formula	space group	functional	remark	result	experimental value
trigonal ordered Sn0.6Ge0.4	P-3	r2SCAN	-	magnetic moment per atom 0.00 μB/atom	-
orthorhombic AlAu5Cu2(201) slab	Pbam	r2SCAN	-	surface energy per unit area 0.99 J/m^2	-
AsTeO4Br	P4/n	r²SCAN+rVV10	-	mass per unit volume 4.39 g/cm³; energy relative to competing phases 73 meV/atom; cohesive energy 3.64 eV atom⁻¹	-
hexagonal B2Y3	P-6m2	r2SCAN	the magnetic order is undecided	maximum local magnetic moment 0.30 μB; magnetic polarization J 0.08 T; Fermi-level spin polarization magnitude 18 %; FM stabilisation energy against the most favourable competing order 0.0 meV per magnetic atom	-
Mn3Si8B48	Pm	r2SCAN	the magnetic order is undecided	magnetic moment per atom 0.08 μB/atom	-
hexagonal N4Ta2Zr3(10-13) slab	P6_3/mmc	PBEsol	-	work function φ 3.50 eV	-
rhombohedral ordered LaSb0.8P0.2	R-3m	r²SCAN+rVV10	-	mass per unit volume 6.05 g/cm³; energy relative to competing phases 20 meV/atom; cohesive energy 5.15 eV atom⁻¹; density of states at the Fermi level 0.08 per eV per atom	-
trigonal CoHf2Se6	P-3m1	r²SCAN+rVV10	-	formation energy from the elements -1.10 eV atom⁻¹	-
monoclinic Au2RuSe3	P2_1	r²SCAN+rVV10	-	formation energy from the elements -0.10 eV atom⁻¹	-
orthorhombic Au2Hf4PtSi	Amm2	r2SCAN	-	mean atomic volume 19.0 Å³/atom	-
orthorhombic O4SrTi3	Ama2	r²SCAN+U	-	magnetic moment per atom 0.00 μB/atom	-
Cu2NiO3	Pmmn	r²SCAN+U	-	B_0 127 GPa	-
trigonal Mn11Nb4V3	P-3m1	r2SCAN	-	shear modulus G 88 GPa; elastic modulus 208 GPa	-
orthorhombic Co3In2P4	Pmc2_1	r²SCAN+rVV10	-	mass per unit volume 6.43 g/cm³; energy relative to competing phases 181 meV/atom; cohesive energy 4.08 eV atom⁻¹; density of states at the Fermi level 0.39 per eV per atom	-
AgZn2InS4	I-42m	r2SCAN	-	formation energy from the elements -0.76 eV atom⁻¹	-
cubic zirconia	-	r2SCAN	-	mass per unit volume 6.21 g/cm³; energy relative to competing phases 56 meV/atom; cohesive energy 7.48 eV atom⁻¹	density 6.09 g/cm³ (cubic, approximate); ZrO2 (phase not stated): cohesive energy 7.573 eV per atom (heats of formation)